Crystal, Space group, Case, Functional, Remark, Highest Γ-point phonon frequency [cm-1]
NbInSn, Cmcm, on the lattice of ZrInSn, r2SCAN, without LO-TO splitting, 177
Pd2 Ta1, "Cmcm, No. 63", "+1.6% (001) biaxial strain, out-of-plane dimension fixed", PBEsol, without LO-TO splitting, 203